We ran DFT-r2SCAN on SrZn₂Cl₂F₄ (Cm) (remark: doubtful) and found that its directionally averaged hole effective mass (harmonic mean) is 2.240 mₑ.
We ran DFT-r2SCAN on ordered Hg₀.₅Zn₀.₅S (I-42d) and found that its directionally averaged hole effective mass (harmonic mean) is 0.286 mₑ.
We ran TASK on ordered CdS₀.₂₅Se₀.₅Te₀.₂₅ (Pmm2) and found that its directionally averaged hole effective mass (harmonic mean) is 0.366 mₑ.
When La₂Mn₂O₃S₂ (I4/mmm) is calculated with DFT (LDA) (remark: doubtful), the directionally averaged hole effective mass (harmonic mean) is 2.114 mₑ.
We ran DFT (LDA) on SnSi4C5 (I-4) and found that its directionally averaged hole effective mass (harmonic mean) is 0.486 mₑ.
When AsSeCl (P21/m) is calculated with DFT (LDA), the directionally averaged hole effective mass (harmonic mean) is 1.275 mₑ, the polycrystalline shear modulus in the Voigt-Reuss-Hill approximation is 17.42 GPa, the Hill-averaged Young's modulus is 44.56 GPa and the Poisson's ratio νH in the Hill approximation is 0.279.
When KSnBrI₂ (P2₁/m) is calculated with rVV10, the directionally averaged hole effective mass (harmonic mean) is 1.056 mₑ, the polycrystalline shear modulus in the Voigt-Reuss-Hill approximation is 7.05 GPa, the Hill-averaged Young's modulus is 18.07 GPa and the Poisson's ratio νH in the Hill approximation is 0.282.
When Sr₂ScAuO₆ (Fm-3m) is calculated with vdW-DF3-opt1 (remark: doubtful), the directionally averaged hole effective mass (harmonic mean) is 2.273 mₑ.
We ran GLLB-SC on half-Heusler ZrPtPb and found that its directionally averaged hole effective mass (harmonic mean) is 0.301 mₑ.
When NaAgGa₂S₄ (I-4) is calculated with r²SCAN+rVV10, the directionally averaged hole effective mass (harmonic mean) is 1.728 mₑ.
We ran vdW-DF-C09 on AlInGa₄P₄Sb₂ (P1) (remark: doubtful) and found that its directionally averaged hole effective mass (harmonic mean) is 0.145 mₑ.
When ordered In₀.₂₅Ga₀.₂₅Al₀.₅Sb (P-4m2) is calculated with DFT (LDA) (remark: doubtful: the gap is so narrow that the bands may be inverted), the directionally averaged hole effective mass (harmonic mean) is 0.055 mₑ.
When ordered Mg₀.₁₂₅Cd₀.₂₅Zn₀.₆₂₅O (P3m1) is calculated with DFT-PBEsol (remark: doubtful: the gap is so narrow that the bands may be inverted), the directionally averaged hole effective mass (harmonic mean) is 0.449 mₑ.
When Ca₂AuO₂Br (R-3m) is calculated with DFT-PBEsol (remark: doubtful), the directionally averaged hole effective mass (harmonic mean) is 6.795 mₑ.
When ScCa₂BiO₆ (R3) is calculated with DFT-r2SCAN (remark: doubtful), the directionally averaged hole effective mass (harmonic mean) is 3.058 mₑ.
When NaSr₂SbO (P4/mmm) is calculated with DFT-r2SCAN, the directionally averaged hole effective mass (harmonic mean) is 0.178 mₑ.
When ZrSn₂Se₆ (P-3m1) is calculated with r²SCAN-L, the directionally averaged hole effective mass (harmonic mean) is 0.326 mₑ.
When RbMgSb (P4/nmm) is calculated with DFT (LDA), the directionally averaged hole effective mass (harmonic mean) is 0.460 mₑ, the polycrystalline shear modulus in the Voigt-Reuss-Hill approximation is 14.69 GPa, the Hill-averaged Young's modulus is 37.07 GPa, the C11 is 56.93 GPa and the C12 is 9.13 GPa.
When YAgO2 (C2/m) is calculated with SCAN+rVV10 (remark: doubtful), the directionally averaged hole effective mass (harmonic mean) is 1.037 mₑ.
When MgMoO₄ (magnesium molybdate) (I4₁/a) is calculated with DFT-PBEsol (remark: doubtful), the directionally averaged hole effective mass (harmonic mean) is 1.756 mₑ.
We ran DFT-r2SCAN on ordered Ca₂SnSe₃.₅S₀.₅ (Pm) (remark: doubtful) and found that its directionally averaged hole effective mass (harmonic mean) is 0.591 mₑ.
When ordered CoPSe₀.₅S₀.₅ (P2₁) is calculated with PBEsol+U (remark: doubtful), the directionally averaged hole effective mass (harmonic mean) is 0.326 mₑ.
When Sc2InYN4 (P2/m) is calculated with DFT-PBEsol, the directionally averaged hole effective mass (harmonic mean) is 0.399 mₑ, the polycrystalline shear modulus in the Voigt-Reuss-Hill approximation is 125.3 GPa, the Hill-averaged Young's modulus is 308.3 GPa, the Poisson's ratio νH in the Hill approximation is 0.230 and the polycrystalline longitudinal sound velocity is 7.780 km s⁻¹.
We ran DFT-PBEsol on SrGaBS₄ (P4/nbm) (remark: doubtful) and found that its directionally averaged hole effective mass (harmonic mean) is 0.657 mₑ.